Computed values

* gas-phase reaction Te(OEt)2 + NH3 → Te(NH2)(OEt) + EtOH: PBE0-D3(BJ) magnitude of the imaginary vibrational frequency at the first-order saddle point 207 cm⁻¹, internuclear distance of the partially broken N-H bond in the activated complex 1.494 Å, internuclear distance of the partially broken Te-O bond in the activated complex 2.227 Å, forming O-H bond length in the transition state 1.057 Å, forming Te-N bond length in the transition state 2.216 Å
* wurtzite Al0.75Sc0.25N with Si on 6.25% of the cation sites and compensating vacancies on 2.08% of the cation sites, (0001) film at +3% biaxial strain, one quasi-random Al32Sc12Si3N48 cell: r2SCAN (remark: the same calculation in r2SCAN+rVV10 missed its lab check; functionals disagree widely) kt² 31.1 %